Computed values

Q: What does DFT-r2SCAN give for K2In3 (space group I4/mmm)?
A: The average Bader volume of K is 26.2 Å3 and the average Bader volume of In is 42.2 Å3.

Q: What does DFT-r2SCAN give for Sc5AsSe4 (space group Immm)?
A: The average Bader volume of Sc is 11.4 Å3, the average Bader volume of As is 30.0 Å3 and the average Bader volume of Se is 29.2 Å3.

Q: What does DFT-r2SCAN give for NaYMgWO6 (space group P21)?
A: The average Bader volume of Na is 8.0 Å3, the average Bader volume of Y is 11.9 Å3, the average Bader volume of Mg is 4.6 Å3, the average Bader volume of W is 8.6 Å3 and the average Bader volume of O is 13.5 Å3.

Task: estimate the DFT-r2SCAN result for tetragonal Ag₄Au₄Mg (space group I4/mmm).
Answer: average Bader volume of Mg 5.8 Å3, average Bader volume of Ag 17.4 Å3 and average Bader volume of Au 20.2 Å3

Q: What does DFT-r2SCAN give for monoclinic Au₂CoLa₆Pt (space group P2₁/c)?
A: The average Bader volume of La is 27.4 Å3, the average Bader volume of Co is 25.8 Å3, the average Bader volume of Pt is 34.6 Å3 and the average Bader volume of Au is 39.3 Å3.

Q: What does r2SCAN+rVV10 give for TlHg3As2Cl3 (space group Pbcm)?
A: The average Bader volume of Tl is 29.4 Å3, the average Bader volume of Hg is 25.2 Å3, the average Bader volume of As is 22.8 Å3 and the average Bader volume of Cl is 28.4 Å3.

Task: estimate the DFT-r2SCAN result for monoclinic AlCrV (space group C2/m).
Answer: average Bader volume of V 12.8 Å3, average Bader volume of Cr 15.3 Å3 and average Bader volume of Al 14.3 Å3

Q: What does DFT-r2SCAN give for monoclinic DyFMoO₄ (space group P2₁/c)?
A: The average Bader volume of Dy is 12.8 Å3, the average Bader volume of Mo is 10.2 Å3, the average Bader volume of O is 15.0 Å3 and the average Bader volume of F is 13.9 Å3.

Q: What does DFT-r2SCAN give for Co6Ni8Pt (space group R-3)?
A: The average Bader volume of Co is 10.5 Å3, the average Bader volume of Ni is 10.7 Å3 and the average Bader volume of Pt is 16.3 Å3.

Task: estimate the r2SCAN+rVV10 result for monoclinic C₁₅H₂₂N₂ (space group P2₁).
Answer: average Bader volume of C 9.4 Å3, average Bader volume of H 6.7 Å3 and average Bader volume of N 17.3 Å3

Task: estimate the DFT-r2SCAN result for tetragonal MgNbZr₂ (space group P4/mmm).
Answer: average Bader volume of Mg 12.2 Å3, average Bader volume of Zr 23.1 Å3 and average Bader volume of Nb 27.3 Å3

Q: What does DFT-r2SCAN give for orthorhombic CaGePdZn₂ (space group Imm2)?
A: The average Bader volume of Ca is 14.2 Å3, the average Bader volume of Pd is 22.1 Å3, the average Bader volume of Zn is 17.2 Å3 and the average Bader volume of Ge is 22.1 Å3.